Simulation summary

We ran rSCAN on CoPdNi6Ge4Si4 in Cm, monoclinic (remark: doubtful: it includes the strain energy of another functional's geometry) and found that its excess enthalpy over a mechanical mixture of Pm PdNi3Ge2Si2 and Pm CoNi3Ge2Si2 is 3.715 meV/atom.